DFT results

1. cubic SrF2 [Fm-3m]: derived from diffusion Monte Carlo on cohesion (with LDA's fixed nodes) and from the RPA on formation and cohesion (on r²SCAN's orbitals) RPA underestimate of E_coh 0.19 eV/atom
2. alumina [No. 60]: derived from diffusion Monte Carlo on cohesion (with LDA's fixed nodes) and from the RPA on formation and cohesion (on r²SCAN's orbitals) RPA underestimate of E_coh 0.27 eV/atom
3. α-PbO2-type calcium chloride: derived from diffusion Monte Carlo on cohesion (with LDA's fixed nodes) and from the RPA on formation and cohesion (on r²SCAN's orbitals) RPA underestimate of E_coh 0.28 eV/atom
4. LiB2C5N [No. 62]: derived from diffusion Monte Carlo on cohesion (with LDA's fixed nodes) and from the RPA on formation and cohesion (on r²SCAN's orbitals) RPA underestimate of E_coh 0.41 eV/atom
5. calcium fluoride [No. 136]: derived from diffusion Monte Carlo on cohesion (with LDA's fixed nodes) and from the RPA on formation and cohesion (on r²SCAN's orbitals) RPA underestimate of E_coh 0.27 eV/atom
6. SiB2CS2 [No. 156]: derived from diffusion Monte Carlo on cohesion (with LDA's fixed nodes) and from the RPA on formation and cohesion (on r²SCAN's orbitals) RPA underestimate of E_coh 0.33 eV/atom
7. Si3B22C4 [No. 8]: derived from diffusion Monte Carlo on cohesion (with LDA's fixed nodes) and from the RPA on formation and cohesion (on r²SCAN's orbitals) RPA underestimate of E_coh 0.41 eV/atom
8. Mg3B6C8 [C2221]: derived from diffusion Monte Carlo on cohesion (with LDA's fixed nodes) and from the RPA on formation and cohesion (on r²SCAN's orbitals) RPA underestimate of E_coh 0.41 eV/atom
9. MgB2C2 [No. 64]: derived from diffusion Monte Carlo on cohesion (with LDA's fixed nodes) and from the RPA on formation and cohesion (on r²SCAN's orbitals) RPA underestimate of E_coh 0.35 eV/atom
10. B2AsP [No. 122]: derived from diffusion Monte Carlo on cohesion (with LDA's fixed nodes) and from the RPA on formation and cohesion (on r²SCAN's orbitals) RPA underestimate of E_coh 0.25 eV/atom
11. Be5Te3Se2 [No. 119]: derived from diffusion Monte Carlo on cohesion (with LDA's fixed nodes) and from the RPA on formation and cohesion (on r²SCAN's orbitals) RPA underestimate of E_coh 0.15 eV/atom
12. Ba3SeO6 [No. 148]: derived from diffusion Monte Carlo on cohesion (with LDA's fixed nodes) and from the RPA on formation and cohesion (on r²SCAN's orbitals) RPA underestimate of E_coh 0.13 eV/atom